{"formula": "TaCoNi2(0 1 2) surface", "sg": "#59", "xc": "r²SCAN", "γ_surf [J m-2]": 2.80}
{"formula": "Zr5RuN3", "sg": "P4/mmm", "case": "(110) surface", "xc": "r²SCAN", "γ_surf [J m-2]": 1.60}
{"formula": "RhCuGa2(1 1 1) surface", "sg": "#67", "xc": "r²SCAN+rVV10", "γ_surf [J m-2]": 1.62}
{"formula": "Zr14NbAg2Hg2Sn(2 1 0) surface", "sg": "#84", "xc": "r²SCAN+rVV10", "γ_surf [J m-2]": 2.12}
{"formula": "zinc silicon arsenide(0 0 1) surface", "sg": "#115", "xc": "r²SCAN", "γ_surf [J m-2]": 0.72}
{"formula": "LaPaNi2Si2(0001) surface", "sg": "#164", "case": "ISPIN = 1", "xc": "r²SCAN", "γ_surf [J m-2]": 1.51}
{"formula": "fluorite calcium fluoride(1 1 1) surface", "experimental value": "surface energy 0.45 J/m² ((111) face, 298 K)", "xc": "r²SCAN", "γ_surf [J m-2]": 0.49}
{"formula": "Ni2PtGa3(0 1 1) surface", "sg": "#19", "case": "ISPIN = 1", "xc": "r²SCAN", "γ_surf [J m-2]": 1.46}
{"formula": "La3InB(1 0 0) surface", "sg": "#221", "xc": "r²SCAN", "γ_surf [J m-2]": 0.72}
{"formula": "AgHgCdTe3(2 0 1) surface", "sg": "#12", "xc": "r²SCAN+rVV10", "γ_surf [J m-2]": 0.34}
{"formula": "nickel nitrate(0 1 0) surface", "sg": "#2", "xc": "r²SCAN+U+rVV10", "γ_surf [J m-2]": 0.28}
{"formula": "HfO2", "sg": "P63/mmc", "case": "(10-11) surface", "xc": "r²SCAN+rVV10", "remark": "perhaps lowered by a distortion", "γ_surf [J m-2]": 0.17}
{"formula": "Pd3Pb3Bi4(0 0 1) surface", "sg": "#69", "xc": "r²SCAN+rVV10", "γ_surf [J m-2]": 0.54}
{"formula": "KB3CN2", "sg": "Amm2", "case": "(100) surface", "xc": "r²SCAN", "γ_surf [J m-2]": 0.49}
{"formula": "Mn2Au2OS3(10-11) surface", "sg": "#187", "xc": "r²SCAN", "γ_surf [J m-2]": 0.43}
{"formula": "CuTaO3(0 1 0) surface", "sg": "#62", "xc": "r²SCAN", "γ_surf [J m-2]": 0.81}